LaTiNi2Ge2 (P-3m1); MS0; density of states within about 0.2 eV of the Fermi energy 0.587 states/eV per atom
Ti2Co (I4/mcm); SCAN+rVV10; density of states within about 0.2 eV of the Fermi energy 1.158 states/eV per atom
RuIn2 (Fddd); r²SCAN+rVV10; density of states within about 0.2 eV of the Fermi energy 0.114 states/eV per atom
Y3RuAl3Sn2 (P-62m), using the Sc3RuAl3Sn2 cell parameters; r2SCAN; density of states within about 0.2 eV of the Fermi energy 0.337 states/eV per atom
Co2Cd2Ge (P-3m1); TPSS; density of states within about 0.2 eV of the Fermi energy 0.764 states/eV per atom
ZrWGe (P-62m), using the TiWGe cell parameters; PBEsol; density of states within about 0.2 eV of the Fermi energy 0.843 states/eV per atom
Zr2W3N5 (P-6m2), using the Ti2W3N5 cell parameters; MS-PBEl; density of states within about 0.2 eV of the Fermi energy 0.264 states/eV per atom
Co5Si (Cmmm); optB88-vdW; density of states within about 0.2 eV of the Fermi energy 1.284 states/eV per atom; degree of spin polarisation around EF -29.37 %; largest atomic spin magnetic moment 1.203 Bohr magnetons
Ba2Sc2P2N (I4/mmm); HSE06; density of states within about 0.2 eV of the Fermi energy 0.386 states/eV per atom
LaAu5 (F-43m); HSE12s; density of states within about 0.2 eV of the Fermi energy 0.457 states/eV per atom
Ti4GaPb (P-6m2); HSE03 (remark: doubtful: the k-mesh, or the interpolation on it, may be too coarse); density of states within about 0.2 eV of the Fermi energy 0.693 states/eV per atom
PdAg2Sn4 (R-3m); LDA; density of states within about 0.2 eV of the Fermi energy 0.453 states/eV per atom
Y2ZrP3 (I4/mmm); r2SCAN; density of states within about 0.2 eV of the Fermi energy 0.252 states/eV per atom; Voigt–Reuss–Hill shear modulus 73.30 GPa; VRH-averaged elastic modulus E 178.4 GPa; elastic tensor component C11 195.9 GPa; elastic tensor component C12 85.77 GPa; elastic tensor component C13 32.33 GPa
BaGeSb (P-6m2), using the BaGeAs cell parameters; PBEsol+D3(BJ); density of states within about 0.2 eV of the Fermi energy 0.543 states/eV per atom
TaPd (P4/nmm), ε_biax = +1.5% in the (001) plane; PBEsol+SOC; density of states within about 0.2 eV of the Fermi energy 0.599 states/eV per atom; average Fermi velocity 4.148 10⁵ m/s
Ca3Cu2Ga (P4/mmm); HSE06; density of states within about 0.2 eV of the Fermi energy 0.618 states/eV per atom; Voigt–Reuss–Hill shear modulus 19.77 GPa; VRH-averaged elastic modulus E 49.92 GPa; elastic tensor component C11 55.32 GPa; elastic tensor component C12 18.79 GPa; elastic tensor component C13 28.27 GPa